When trigonal MgZn2P2 in P-3m1 (temperature: 300) is calculated with r2SCAN meta-GGA, the c-axis lattice thermal conductivity at 300 K from the Boltzmann transport equation with r2SCAN is 2.61 W/m-K.